reaction in which HF₂⁻, accompanied by NH₄⁺, splits the Si–N bond of the silicon nitride model fragment Si(NHSiH₃)(OH)₂-NHSiH₃ in an aqueous medium, 3 further explicit waters, etchant at 1 mol/L, its parts already together, associative path by LC-ωPBE-D3(BJ)/SMD//B3LYP-D4 (remark: this method missed its lab check; ωB97M-V's Si-N barriers are far below those from measured etch rates) => ΔG‡(25 °C, largest rise from reactants or any earlier minimum) 52.3 kJ mol⁻¹, log10(k_Eyring/s⁻¹) per bond at 25 °C with 1 mol/L pre-associated etchant 3.6